First-principles data

BaW4O12 (Im-3m, #229) by DFT-r2SCAN -> calculated density 7.68 g/cm^3, E_compound − E_competing phases 50 meV/atom, energy of cohesion 6.45 eV/atom, electronic DOS g(EF) 0.16 per eV per atom
BaY2Te4 (P2/m), no spin by DFT-r2SCAN -> calculated density 4.95 g/cm^3, energy of cohesion 4.58 eV/atom
ZnMoN2 (P-6m2, #187) by DFT-r2SCAN -> calculated density 6.90 g/cm^3, energy of cohesion 4.52 eV/atom, electronic DOS g(EF) 0.122 per eV per atom
V2AuGe (I4/mmm, #139) by DFT-r2SCAN -> calculated density 10.24 g/cm^3, E_compound − E_competing phases 99 meV/atom, energy of cohesion 4.39 eV/atom, electronic DOS g(EF) 0.39 per eV per atom
Cr7Ge (R-3m, #166) by DFT-r2SCAN -> calculated density 6.91 g/cm^3, E_compound − E_competing phases 20 meV/atom, energy of cohesion 3.52 eV/atom, electronic DOS g(EF) 0.43 per eV per atom
Cs2SrSnI6 (P21/c, #14) by DFT-r2SCAN -> calculated density 4.37 g/cm^3, E_compound − E_competing phases -1 meV/atom
NbRu (R-3m, #166), ISPIN = 1 by DFT-r2SCAN -> calculated density 10.16 g/cm^3, energy of cohesion 6.61 eV/atom, electronic DOS g(EF) 0.867 per eV per atom
Mg3TiO5 (P-1, #2) by DFT-r2SCAN -> calculated density 3.61 g/cm^3, E_compound − E_competing phases 29 meV/atom, energy of cohesion 5.76 eV/atom